formula; symmetry; theory; energy of formation [eV/atom]
orthorhombic BaCd2S3; Cmmm; SevenNet-l3i5 (machine-learned potential); -0.9